| Compound | Symmetry | Method | Result |
|---|---|---|---|
| orthorhombic FeTl3I5 | Ibam | r²SCAN+U+rVV10 | crystallographic density D_x 6.51 g/cm^3; signed distance to the hull of all other phases (positive above) 20 meV/atom |
| NiGe2O5 | P-1 | r²SCAN+U | crystallographic density D_x 6.16 g/cm^3; signed distance to the hull of all other phases (positive above) 57 meV/atom |
| Lu3RuS6 | R3 | a learned potential, on a structure that the potential relaxed and DFT didn't | volume of the MLFF-optimized structure without DFT optimization 21.40 Å³/atom; MLIP formation energy (MLIP-relaxed structure, no DFT relaxation) -1.730 eV/atom; machine-learned force field energy above the hull of competing phases (MLFF-optimised geometry, not optimised by DFT) 207 meV/atom |
| D03 NiFe3(211) | - | r2SCAN meta-GGA | surface energy σ 2.55 J m⁻² |